DFT results

Task: estimate the DFT (r2SCAN) result for ReCo2Be20 (space group Fd-3m) (along: 1 0 0).
Answer: ideal tensile strength 38.4 GPa and critical strain at the ideal tensile strength 28 %